formula; symmetry; functional; remark; result
trigonal Mg₃Hg₃Se₅Te; P3m1, No. 156; PET-OMAD-S (machine-learned potential); -; "G_Hill 12.50 GPa; polycrystalline Young's modulus (Hill) 34.34 GPa; elastic stiffness coefficient c11 63.04 GPa; elastic stiffness coefficient c12 41.03 GPa; elastic stiffness coefficient c13 32.98 GPa; elastic stiffness coefficient c33 67.13 GPa"
Sc6YInO12; R-3; MACE-MPA-0 (machine-learned potential); -; "G_Hill 70.06 GPa; polycrystalline Young's modulus (Hill) 183.5 GPa; elastic stiffness coefficient c11 259.4 GPa; elastic stiffness coefficient c12 102.0 GPa; elastic stiffness coefficient c13 122.9 GPa; elastic stiffness coefficient c33 229.8 GPa"
trigonal CaAu₂AgZn₂ intermetallic; P3̄m1, No. 164; MACE-MPA-0 (machine-learned potential); -; "G_Hill 23.09 GPa; polycrystalline Young's modulus (Hill) 61.02 GPa; elastic stiffness coefficient c11 116.9 GPa; elastic stiffness coefficient c12 64.71 GPa; elastic stiffness coefficient c13 38.04 GPa; elastic stiffness coefficient c33 54.54 GPa"
rhombohedral Ta₄Mo₃ intermetallic; R3̄m, No. 166; MACE-MPA-0 (machine-learned potential); -; "G_Hill 87.29 GPa; polycrystalline Young's modulus (Hill) 235.8 GPa; elastic stiffness coefficient c11 372.8 GPa; elastic stiffness coefficient c12 201.2 GPa; elastic stiffness coefficient c13 218.5 GPa; elastic stiffness coefficient c33 351.6 GPa"
rhombohedral GdFClI; R3m, No. 160; rVV10; -; "G_Hill 15.59 GPa; polycrystalline Young's modulus (Hill) 40.48 GPa; elastic stiffness coefficient c11 96.71 GPa; elastic stiffness coefficient c12 45.65 GPa; elastic stiffness coefficient c13 11.50 GPa; elastic stiffness coefficient c33 31.88 GPa"
tetragonal Ga₅P₃Sb₂; I4̄m2, No. 119; PET-OMat-S (machine-learned potential); -; "G_Hill 36.07 GPa; polycrystalline Young's modulus (Hill) 89.97 GPa; elastic stiffness coefficient c11 113.6 GPa; elastic stiffness coefficient c12 23.29 GPa; elastic stiffness coefficient c13 42.32 GPa; elastic stiffness coefficient c33 90.48 GPa"
tetragonal NbTe₄ (niobium tetratelluride); P4/mcc, No. 124; PBEsol; -; "G_Hill 21.19 GPa; polycrystalline Young's modulus (Hill) 53.88 GPa; elastic stiffness coefficient c11 87.69 GPa; elastic stiffness coefficient c12 18.84 GPa; elastic stiffness coefficient c13 15.85 GPa; elastic stiffness coefficient c33 78.37 GPa"
NiAu2Zn3; P4/mmm; SevenNet-0 (machine-learned potential); -; "G_Hill 6.21 GPa; polycrystalline Young's modulus (Hill) 18.32 GPa; elastic stiffness coefficient c11 127.4 GPa; elastic stiffness coefficient c12 116.6 GPa; elastic stiffness coefficient c13 118.1 GPa; elastic stiffness coefficient c33 131.5 GPa"
cubic AuCu₇ intermetallic; Fm3̄m, No. 225; PET-OMat-S (machine-learned potential); -; "G_Hill 43.15 GPa; polycrystalline Young's modulus (Hill) 117.6 GPa; elastic stiffness coefficient c11 173.4 GPa; elastic stiffness coefficient c12 127.0 GPa; elastic stiffness coefficient c44 65.32 GPa; νH 0.362"
trigonal K₂ZnSnBi₂ intermetallic; P3m1, No. 156; PET-MAD-S 1.6 (machine-learned potential); doubtful: the cell is unstable against strain in DFT; "G_Hill 6.42 GPa; polycrystalline Young's modulus (Hill) 17.33 GPa; elastic stiffness coefficient c11 42.42 GPa; elastic stiffness coefficient c12 13.12 GPa; elastic stiffness coefficient c13 8.78 GPa; elastic stiffness coefficient c33 29.90 GPa"
tetragonal barium copper phosphide (BaCu₂P₂); P4/nmm, No. 129; PET-OMat-S (machine-learned potential); -; "G_Hill 39.23 GPa; polycrystalline Young's modulus (Hill) 99.91 GPa; elastic stiffness coefficient c11 118.3 GPa; elastic stiffness coefficient c12 64.25 GPa; elastic stiffness coefficient c13 52.39 GPa; elastic stiffness coefficient c33 94.85 GPa"
orthorhombic Ca₂Mn₄N₂AsP; Amm2, No. 38; r²SCAN; "not the ground state; doubtful"; "G_Hill 67.89 GPa; polycrystalline Young's modulus (Hill) 164.5 GPa; maximum phonon frequency at Γ (simulation cell) 566.5 cm-1; ΔH_mix relative to CaMn₂NP (Cmcm) and CaMn₂NAs (Cmcm) 6.820 meV/atom; νH 0.211; polycrystalline longitudinal sound velocity 6.058 km s⁻¹"
BaSrIn; F-43m; PET-MAD-S 1.6 (machine-learned potential); -; "G_Hill 10.03 GPa; polycrystalline Young's modulus (Hill) 24.80 GPa; elastic stiffness coefficient c11 36.17 GPa; elastic stiffness coefficient c12 5.44 GPa; elastic stiffness coefficient c44 7.49 GPa; νH 0.236"
tetragonal Ta₄RhAu₃ intermetallic; I4/mmm, No. 139; PET-OMat-S (machine-learned potential); -; "G_Hill 82.83 GPa; polycrystalline Young's modulus (Hill) 218.4 GPa; maximum phonon frequency at Γ (simulation cell) 179.8 cm-1; ΔH_mix relative to TaRh (P4/mmm) and TaAu (P4/mmm) -6.683 meV/atom; νH 0.318; polycrystalline longitudinal sound velocity 4.246 km s⁻¹"
tetragonal lanthanum scandium platinum silicide (LaScPtSi₂); I4̄m2, No. 119; PET-MAD-S 1.6 (machine-learned potential); -; "G_Hill 48.21 GPa; polycrystalline Young's modulus (Hill) 123.7 GPa; elastic stiffness coefficient c11 155.3 GPa; elastic stiffness coefficient c12 69.97 GPa; elastic stiffness coefficient c13 62.04 GPa; elastic stiffness coefficient c33 155.0 GPa"
orthorhombic tantalum vanadium boride (TaVB₄); Immm, No. 71; PET-OMat-S (machine-learned potential); -; "G_Hill 214.3 GPa; polycrystalline Young's modulus (Hill) 508.1 GPa; νH 0.185; polycrystalline longitudinal sound velocity 7.930 km s⁻¹; shear sound speed (polycrystalline) 4.929 km s⁻¹; θD from elastic constants 788.6 K"